First-principles data

Cu2MnFeS4 in Pmn21; r²SCAN; theoretical bandgap energy 0.00 eV
dhcp cobalt metal in No. 194; GGA-PBE; site magnetic moment (max.) 1.73 μB; magnetization 1.76 T; magnitude of the spin polarization at the Fermi level 65 %; energy advantage of parallel spin alignment over the best alternative arrangement 103 meV per magnetic atom [experiment: Co (hcp, P63/mmc): saturation magnetisation 1.81 T; Co (phase not stated): ordered moment 1.71 μB (for Co, net of 3d and 4s parts, neutron diffraction)]
KNaCd3O4 in No. 8; r²SCAN; formation energy from the elements -1.28 eV per atom
V2FeSi2 in No. 71; a learned potential, on a structure that the potential relaxed and DFT didn't; mean atomic volume of the structure optimised with a machine-learned potential and not with DFT 12.66 Å³ per atom; ΔE_f with both energy and relaxation from an ML potential instead of DFT -0.337 eV per atom; MLIP energy above competing phases (MLIP-relaxed structure, no DFT relaxation) 157 meV atom⁻¹